Computed values

monoclinic CH4FMgNa3O7P2 (P2_1/m, #11) was studied in r²SCAN+rVV10 shifted to the HSE06 gap, where its refractive index at long wavelengths equals 1.55, its electronic permittivity equals 2.39, its refractive index at 589 nm equals 1.56, its birefringence at long wavelengths equals 0.021, its birefringence at 589 nm equals 0.021 and its Abbe number equals 74.

orthorhombic C14H18N3OP (Cmc2_1, #36) was studied in r²SCAN+rVV10 shifted to the HSE06 gap, where its refractive index at long wavelengths equals 1.76, its electronic permittivity equals 3.08, its refractive index at 589 nm equals 1.80, its birefringence at long wavelengths equals 0.220, its birefringence at 589 nm equals 0.257 and its Abbe number equals 24.

Within r²SCAN+U+rVV10 shifted to the HSE06 gap, hexagonal FrVCl3 (P6_3/mmc, #194) is found to have a refractive index at long wavelengths of 1.78, an electronic permittivity of 3.16, a refractive index at 589 nm of 1.80, a birefringence at long wavelengths of 0.050, a birefringence at 589 nm of 0.058 and a Abbe number of 43.

Within r²SCAN+rVV10 shifted to the HSE06 gap, monoclinic Tl2LaBiSe4 (P2/m, #10) is found to have a refractive index at long wavelengths of 3.26, an electronic permittivity of 10.6, a refractive index at 589 nm of 4.05, a birefringence at long wavelengths of 0.088, a birefringence at 589 nm of 0.254 and an onset of direct absorption at 1 per μm of 1.66 eV.